DFT results

We ran rev-vdW-DF2 on cleavage of the bond between Al and one CH₃CH(CH₂)CH₃ ligand in Al(CH₃CH(CH₂)CH₃)2(Me-amd)* yielding Al(CH₃CH(CH₂)CH₃)(Me-amd)* and CH₃CH(CH₂)CH₃* on the Al/Sc termination of Al₃Sc(111) (Me-amd: N,N'-dimethylacetamidinate) and found that its Al-C distance in the transition state (breaking bond) is 2.89 Å, its magnitude of the transition state's imaginary frequency (rigid slab) is 93 cm-1, its net Bader charge on the adsorbate in the transition state is -1.40 e and its zero-point correction to the forward barrier is -0.04 eV.
We ran rev-vdW-DF2 on the reaction Al(CH3CH(CH2)CH3)(acac)* → Al(acac)* + CH3CH(CH2)CH3* on Al-terminated θ-CuAl2(001) (acac: acetylacetonate) and found that its Al-C distance in the transition state (breaking bond) is 2.65 Å, its magnitude of the transition state's imaginary frequency (rigid slab) is 78 cm-1, its net Bader charge on the adsorbate in the transition state is -0.58 e and its zero-point correction to the forward barrier is -0.04 eV.
When the reaction Al(C2H5)2(Cp)* → Al(C2H5)2* + (Cp)* on Al/Rh-terminated RhAl(110) is calculated with rev-vdW-DF2, the Al-C distance in the transition state (breaking bond) is 3.21 Å, the magnitude of the transition state's imaginary frequency (rigid slab) is 126 cm-1, the net Bader charge on the adsorbate in the transition state is 0.24 e and the zero-point correction to the forward barrier is -0.05 eV.
When the reaction Al(C2H5)2(dmap)* → Al(C2H5)(dmap)* + C2H5* on Al/Ni-terminated NiAl(110) (dmap: 1-dimethylamino-2-propoxide) is calculated with rev-vdW-DF2, the Al-C distance in the transition state (breaking bond) is 2.76 Å, the magnitude of the transition state's imaginary frequency (rigid slab) is 64 cm-1, the net Bader charge on the adsorbate in the transition state is -0.40 e and the zero-point correction to the forward barrier is 0.00 eV.
When the reaction Al(Cp)* → Al* + (Cp)* on Al-terminated Al3Ti(110) is calculated with rev-vdW-DF2, the Al-C distance in the transition state (breaking bond) is 2.56 Å, the magnitude of the transition state's imaginary frequency (rigid slab) is 63 cm-1, the net Bader charge on the adsorbate in the transition state is -0.64 e and the zero-point correction to the forward barrier is -0.05 eV.
When Al(CH₃)₃* dissociation into Al(CH₃)₂* and CH₃* on the Al/Co-terminated CoAl(110) surface is calculated with rev-vdW-DF2 (remark: it probably has a faster way to split; DFT didn't follow the whole path), the Al-C distance in the transition state (breaking bond) is 2.30 Å, the magnitude of the transition state's imaginary frequency (rigid slab) is 119 cm-1, the net Bader charge on the adsorbate in the transition state is 0.06 e and the zero-point correction to the forward barrier is -0.02 eV.
We ran rev-vdW-DF2 on the reaction AlH(CH3)2F* → AlH(CH3)F* + CH3* on Al-terminated γ-TiAl(110) (remark: further bonds break past the saddle) and found that its Al-C distance in the transition state (breaking bond) is 2.50 Å, its magnitude of the transition state's imaginary frequency (rigid slab) is 103 cm-1, its net Bader charge on the adsorbate in the transition state is -1.73 e and its zero-point correction to the forward barrier is 0.02 eV.
We ran rev-vdW-DF2 on *AlH(CH₃)Br → *AlHBr + *CH₃ on the Al-terminated (110) facet of Al₃Ta and found that its Al-C distance in the transition state (breaking bond) is 2.70 Å, its magnitude of the transition state's imaginary frequency (rigid slab) is 14 cm-1, its net Bader charge on the adsorbate in the transition state is -0.96 e and its zero-point correction to the forward barrier is -0.03 eV.